First-principles data

Formula	Symmetry	System	Functional	Remark	Result	lab value
CdLa2Pd2	No. 127	-	PBEsol	-	ΔEf -0.7 eV/atom	-
O8Ti3W	No. 21	-	r²SCAN	-	net spin moment 0.1 Bohr magnetons per atom	-
CCrNb(100)	No. 129	4.6 Å film	PBEsol	doubtful	calculated Eg 0.0 eV	-
C3NbTaV	No. 2	neutral Nb-on-Ta antisite, 24-atom cell, from the pure elements	PET-OMat-S (machine-learned potential)	-	formation energy E_f 0.3 eV	-
wurtzite MgTe	P63mc	(10-10) surface, 11.9 Å film	HSE06@PBE	-	calculated direct band gap 3.289 eV	bulk MgTe (β, wurtzite, P63mc): band gap 3.49 eV (direct)
CN2Ta4	No. 139	O dopant on a N site, 25% O	LDA (VWN)	-	density of states within about 0.4 eV of the Fermi energy 0.397 states/eV per atom	-
BaCoGe2Mn(010)	No. 43	5.3 Å film	r²SCAN	doubtful: it includes the strain energy of another functional's geometry	specific surface energy 0.9 J/m^2	-
Ba2NbO6Ru	No. 225	-	r²SCAN	-	density of states within about 0.4 eV of the Fermi energy 0.262 states/eV per atom; spin polarization near the Fermi level -89.31 %; modulus of rigidity (Hill average) 76.26 GPa; polycrystalline Young's modulus (Hill) 200.6 GPa; maximum site-projected spin moment 0.632 Bohr magnetons; isotropic Poisson ratio (VRH) 0.315	-
BiSbSe2Te	-	sheet	LDA	-	conduction band minimum below the vacuum level 5.1 eV	-
MgHg2	I4/mmm	(110) surface, 10.8 Å film	PBEsol	-	⟨dNN⟩ 2.919 angstrom; slab thickness between the outermost nuclei 8.357 angstrom; minimum atomic pair distance r_min 2.917 angstrom	-
B3 AlSb(110)	-	4.4 Å film	PBEsol	doubtful: it includes the strain energy of another functional's geometry	specific surface energy 0.5 J/m^2	-
CoFe	No. 11	-	PW91	-	density of states within about 0.2 eV of the Fermi energy 0.949 states/eV per atom; average Fermi velocity 3.036 10⁵ m/s; spin polarization near the Fermi level -68.00 %; maximum site-projected spin moment 2.576 Bohr magnetons	CoFe (Pm-3m): ordered moment 2.9 μB (for Fe, ordered alloy, neutron diffraction and magnetometer)
MnB2	P6/mmm	neutral Mn vacancy, 24-atom cell	PBEsol	-	average nearest-neighbor outward relaxation at the defect site -0.038 angstrom; maximum atomic displacement in the host lattice 0.046 angstrom	-
N3NbTiZr(010)	No. 44	4.4 Å film	r²SCAN	-	density of states within about 0.2 eV of the Fermi energy 0.453 states/eV per atom	-
ordered CsCl0.6Br0.4	No. 65	neutral Br-on-Cl antisite (site 2 of 2), 30-atom cell	HSE06@PBE	-	calculated widest gap in the density of states around EF 6.033 eV; calculated occupied-unoccupied gap 6.033 eV	-
zinc-blende InAs	F-43m	neutral As vacancy, 32-atom cell, In-rich	PBE	doubtful: it includes the strain energy of another functional's geometry	formation energy E_f 1.7 eV	-
B1 SeY(001)	-	11.4 Å film	PBEsol	-	work function 2.9 eV	-
PtSe4Sn	No. 164	-	r²SCAN	-	density of states within about 0.4 eV of the Fermi energy 0.160 states/eV per atom	-
ordered In0.5Ga0.5Se0.5Te0.5	No. 156	sheet, 3 layers	HSE06	-	calculated Eg 1.2 eV	-
SrMg2N2	P-3m1	-	PBE0@PBE	-	calculated Eg 3.4 eV	-
Cu4Al3	R-3m	(11-20) surface, 6.7 Å film	PBEsol	-	specific surface energy 1.4 J/m^2	-
CaNiP2Zn(100)	No. 119	7.7 Å film	PBEsol	-	calculated Eg 0.0 eV	-
Al5AsIn2P3Sb3	No. 8	-	PBEsol	-	average distance d_avg from Sb to the 4 nearest atoms 2.682 angstrom; average distance d_avg from P to the 4 nearest atoms 2.454 angstrom	-
AlN2W(11-20)	No. 156	4.5 Å film	vdW-DF-C09	doubtful: it includes the strain energy of another functional's geometry	specific surface energy 2.1 J/m^2	-